ScInGa$_{2}$O$_{6}$ [R3], R3 site ordering, fraction of unlike pairs = 50%
functional: PBEsol
CBM effective mass: 0.30 mₑ

W$_{3}$MoSe$_{8}$ [Imm2], -2.25% (010) biaxial strain
functional: PBE
remark: doubtful
CBM effective mass: 0.41 mₑ

SnSi3O8 [P2/m], +1.6% biaxial strain in the (001) plane, other dimensions held
functional: PBEsol
CBM effective mass: 0.37 mₑ

LaYTa$_{2}$O$_{8}$ [C2]
functional: LDA
CBM effective mass: 1.30 mₑ